[r2SCAN+rVV10] C15H14Br2O4 in P-1: heat of formation = -0.23 eV/atom
[DFT (r2SCAN)] Y2Pd9Te in P4/mmm: heat of formation = -0.65 eV/atom
[DFT (r2SCAN)] Ca3Pd4Sn7 in C2/m: heat of formation = -0.62 eV/atom
[DFT (r2SCAN)] Mg2NiRh in P4/mmm: heat of formation = -0.30 eV/atom
[r2SCAN+rVV10] U2O3Cl4 in C2/m: heat of formation = -2.71 eV/atom
[DFT (r2SCAN)] Y2CuZnAs2O2 in P-4m2: heat of formation = -1.98 eV/atom
[DFT (r2SCAN)] Ni4RhCu4 in I4/mmm: heat of formation = 0.07 eV/atom
[r2SCAN+U] FeVO4 in Imma: heat of formation = -2.03 eV/atom; vs observed: FeVO4 (P-1): formation enthalpy = -277.72 kcal/mol (298 K)
[DFT (r2SCAN)] FrCmO2 in P63/mmc: heat of formation = -2.59 eV/atom
[DFT (r2SCAN)] CaLa3Y3 in P-1: heat of formation = 0.05 eV/atom
[DFT (r2SCAN)] Ca4CuIn3 in P4/mmm: heat of formation = -0.42 eV/atom
[DFT (r2SCAN)] TiGeSi in Cmcm: heat of formation = -0.47 eV/atom
[DFT (r2SCAN)] CaLaF5 in C2/c: heat of formation = -4.25 eV/atom
[DFT (r2SCAN)] Nb4RhC2 in Cmcm: heat of formation = -0.56 eV/atom
[r2SCAN+rVV10] Ba8Bi3PBr4 in R-3m: heat of formation = -1.73 eV/atom
[r2SCAN+rVV10] TlLa2CuS4 in Cmcm: heat of formation = -1.71 eV/atom
[DFT (r2SCAN)] Ti5Ta in P-62m: heat of formation = 0.07 eV/atom
[DFT (r2SCAN)] Zr3NiCu2 in Cmmm: heat of formation = -0.18 eV/atom
[r2SCAN+rVV10] (NH4)2C4O4 in P21/c: heat of formation = -0.60 eV/atom
[DFT (r2SCAN)] SrLaON in P4/mmm: heat of formation = -2.21 eV/atom
[r2SCAN+rVV10] C13H8BrNOS in P21: heat of formation = 0.02 eV/atom
[DFT (r2SCAN)] KGa3 in I-4m2: heat of formation = -0.23 eV/atom
[DFT (r2SCAN)] Eu2In in Pnma: heat of formation = -0.46 eV/atom
[DFT (r2SCAN)] Na2CaHfSe4 in P2/m: heat of formation = -1.70 eV/atom
[DFT (r2SCAN)] MgGaAlGe in Pm: heat of formation = 0.03 eV/atom
[DFT (r2SCAN)] SrPd2Al9 in I41/amd: heat of formation = -0.43 eV/atom
[r2SCAN+rVV10] KCuPaSe3 in Cmcm: heat of formation = -1.36 eV/atom
[DFT (r2SCAN)] KFePd3O8 in Cm: heat of formation = -0.93 eV/atom
[DFT (r2SCAN)] CoPt2Al4 in R-3m: heat of formation = -0.93 eV/atom
[DFT (r2SCAN)] K2PbRh2O6 in C2/m: heat of formation = -1.27 eV/atom
[r2SCAN+rVV10] PaOAt2 in R3m: heat of formation = -2.02 eV/atom
[r2SCAN+rVV10] Cs2CuI2Cl4 in I4/mmm: heat of formation = -1.31 eV/atom